* bare rutile TiO2(110), Si atom (in Cl3Si; bonded to 3 Cl, and to Ti of the surface) of the adsorbed product of the step Si2Cl6 → SiCl3* + SiCl3* (SiCl3 = trichlorosilyl), coverage 0.87 per nm²: PBEsol ΔSCF on r2SCAN+rVV10 geometries (remark: its lab check passed, but had no case like this; the product may have lower forms) E$_B$(Si 2p3/2) (adsorbate-free surface E$_{vac}$ = 0, calibrated to one experimental line) 106.89 eV